Computed values

We ran mBEEF on germanium incorporated on the boron sublattice in a sheet of AgBSe2 (sublattice concentration 1/8) and found that its total spin moment per cell is 1 μ_B and its largest atomic spin magnetic moment is 0.159 μ_B. We ran r2SCAN+D3(BJ)-ATM on bismuth incorporated on the silicon sublattice in La2SiO5 (P21/c, no. 14) (sublattice concentration 1/4) and found that its ΔE_sub is 8.39 eV. When a Mo2Sb3(100) slab (C2/m, no. 12) (slab thickness = 11.8 Å) is calculated with r2SCAN+SOC, the D(E) averaged from about 0.2 eV below to about 0.2 eV above EF is 0.449 states/eV per atom. When TaSiTe (P4/nmm, no. 129) is calculated with HSE06+D3(BJ) (remark: doubtful: it includes the strain energy of another functional's geometry), the formation enthalpy is -0.50 eV per atom. We ran HSE on Pu2SbP (P4/mmm, no. 123) and found that its theoretical bandgap energy is 0.00 eV. We ran HSE on Hf2RhZn (P4/mmm, no. 123) and found that its D(E) averaged from about 0.2 eV below to about 0.2 eV above EF is 0.411 states/eV per atom and its mean carrier speed at the Fermi energy is 5.593 10⁵ m/s. When silicon incorporated on the indium sublattice (13-fold site) in In8GaSn6 (R-3, no. 148) (sublattice concentration 1/16) is calculated with GGA-PBEsol, the D(E) averaged from about 0.4 eV below to about 0.4 eV above EF is 0.479 states/eV per atom. When a Mn2CoZn(110) slab (P4mm, no. 99) (slab thickness = 8.0 Å) is calculated with r²SCAN, the total magnetic moment per atom is 1.90 Bohr magnetons per atom. When germanium incorporated on the arsenic sublattice in In2PAs (P4/mmm, no. 123) (sublattice concentration 1/8) is calculated with r²SCAN, the cell length a is 3.953 Å, the c lattice constant is 5.603 Å, the average distance from the dopant site to its 6 nearest neighbors is 2.829 Å and the relative change in volume per atom is 0.314 %. We ran r²SCAN on a Ti2Cu3Al(100) slab (Cmmm, no. 65) (slab thickness = 6.2 Å) and found that its total magnetic moment per atom is 0.40 Bohr magnetons per atom. When a neutral lanthanum interstitial in La6CN2O3 (C2/m, no. 12) (36-atom host supercell) is calculated with HSE, the D(E) averaged from about 0.4 eV below to about 0.4 eV above EF is 0.257 states/eV per atom. When a Mg4Y5Zn(101) slab (P4/mmm, no. 123) (slab thickness = 10.8 Å) is calculated with LDA (remark: doubtful: it includes the strain energy of another functional's geometry), the surface energy is 1.17 J/m2. When zinc incorporated on the niobium sublattice (site 1 of 3) in 4Ha-NbSe2 (x_Zn = 6.25%) is calculated with r2SCAN+D3(BJ) (remark: doubtful: the cells may differ in a second way, such as a distortion that only some of them made, so their differences needn't come from the stated change), the D(E) averaged from about 0.4 eV below to about 0.4 eV above EF is 0.621 states/eV per atom. When Mn substituting for Pt in PtN2 (Pa-3) (1 in 16) is calculated with r2SCAN+rVV10, the ΔE_sub is -1.36 eV. We ran HSE on a (11-20)-cut slab of AlB2 (approx. thickness 8 Å, Cd instead of the outermost Al) and found that its theoretical bandgap energy is 0.00 eV. We ran r²SCAN on Y3Ga (Cmmm, no. 65) and found that its bulk modulus K is 49 GPa. We ran HSE on sulfur incorporated on the oxygen sublattice (site 2 of 2) in CrO2 (Pnma, no. 62) (x_S = 6.25%) and found that its total spin moment per cell is 16 μ_B and its largest atomic spin magnetic moment is 2.429 μ_B. We ran r²SCAN on the (11-20) surface of Zr4InC2S (P-6m2) (8.4 Å film) and found that its surface energy is 2.19 J/m2. When cobalt incorporated on the zinc sublattice (6-fold site) in Au6Zn8Sn (R-3, no. 148) (sublattice concentration 1/16) is calculated with vdW-DF (remark: doubtful: it includes the strain energy of another functional's geometry), the ΔE_sub is 1.54 eV. When gold incorporated on the antimony sublattice in chalcostibite CuSbS2 (Pnma, no. 62) (sublattice concentration 1/8) is calculated with PET-OMAD-S (machine-learned potential), the ΔE_sub is 1.30 eV. When a TlMnCl3(001) slab (Pnma, no. 62) (slab thickness = 7.2 Å) is calculated with PBEsol+SOC (remark: doubtful: it includes the strain energy of another functional's geometry), the surface energy is 0.11 J/m2. When a sheet of Sn2SSe3 (P2/m) (1 layer) is calculated with r2SCAN+D3(BJ) (remark: doubtful), the electron affinity is 5.30 eV. We ran GGA-PBEsol on gold incorporated on the silver sublattice in SrAgSi (I-4m2, no. 119) (sublattice concentration 1/10) and found that its D(E) averaged from about 0.4 eV below to about 0.4 eV above EF is 0.538 states/eV per atom. We ran GGA-PBEsol on a neutral missing silver atom in AgGa7 (Fm-3m, no. 225) (32-atom host supercell) and found that its D(E) averaged from about 0.4 eV below to about 0.4 eV above EF is 0.403 states/eV per atom. When a Ti5Te(100) slab (Cmmm, no. 65) (slab thickness = 4.0 Å) is calculated with GGA-PBEsol, the surface energy is 1.57 J/m2. We ran HSE on a Zr3TaSi2(110) slab (Fmm2, no. 42) (slab thickness = 9.0 Å) and found that its electron work function is 3.56 eV. When IrCo2Al (P4/mmm, no. 123) is calculated with MACE-MPA-0 (machine-learned potential) (remark: doubtful: it relaxed to a cell whose proportions differ from the given one's by over 8%; without LO-TO splitting), the maximum zone-center phonon frequency (no LO-TO splitting) is 258 cm⁻¹. When CaBi2O6 (P-31m) is calculated with MACE-MPA-0 (machine-learned potential), the cell volume per atom is 15.4 Å³/atom. When a neutral V-on-Mg antisite (site 2 of 3) in Mg3VO4 (P2/c) (32-atom cell) is calculated with HSE, the theoretical widest gap in the density of states around EF is 2.905 eV, the theoretical ε(lowest unoccupied) − ε(highest occupied) is 2.905 eV, the total spin moment per cell is 3 μ_B and the largest atomic spin magnetic moment is 2.598 μ_B. We ran r²SCAN on Ti4RuCoCu2 (P4mm, no. 99) and found that its total magnetic moment per atom is 0.16 Bohr magnetons per atom. We ran GGA-PBEsol on a Sr2RuCuO6(100) slab (I4/m, no. 87) (slab thickness = 10.5 Å) and found that its mean nearest-neighbour distance is 1.982 Å, its film thickness measured between the outermost atomic centers is 9.934 Å and its smallest interatomic separation is 1.763 Å. When a 2D form of Sn2ZnO3 (Pmmn, no. 59) (1-layer) is calculated with r2SCAN+D3(BJ), the VBM depth below vacuum is 5.52 eV.